According to ωB97M-V/SMD//B3LYP-D4 with no outer waters, [Ce(HO2)(O2)(H2O)5]⁺ dissolved in water (roughly capped square antiprismatic, singlet, ligand bound by 3 O and 1 OH, protonated at coordinated O; ligand, in any protonation state: peroxide) has a Ce IAO atomic charge of 1.24 e, an IAO-derived net charge of bound O2 of -0.79 e, an IAO-derived net charge of bound HO2 of -0.35 e, an average H2O ligand charge (IAO) of 0.18 e and a maximum hydrogen IAO charge of 0.431 e.

According to ωB97M-V/SMD//B3LYP-D4 with no outer waters, Ce(C6H15NO3)(H2O)5³⁺ (aq) (capped square antiprismatic, doublet, ligand bound by 3 alcohol OH and 1 amine N, protonated at coordinated alcohol O ×3; ligand, in any protonation state: triethanolamine) has a Ce IAO atomic charge of 1.45 e, an intrinsic atomic orbital charge on the triethanolamine ligand of 0.73 e, an average H2O ligand charge (IAO) of 0.16 e, a maximum hydrogen IAO charge of 0.428 e and a spin population at the Ce center of 1.01.